Task: estimate the revTPSS result for tetragonal Pd4La2GeSb3 in P-4m2, tetragonal (remark: doubtful: it includes the strain energy of another functional's geometry).
Answer: formation energy per atom -0.92 eV atom⁻¹